rVV10 predicts that Al2O11Si2Sn2 in P-1, #2 (remark: doubtful: the cell and its end members may not have kept one structure) has an energy relative to the composition-weighted average of Al2Si4O11 and Al2Sn4O11 in their P-1 forms of 124.3 meV atom⁻¹.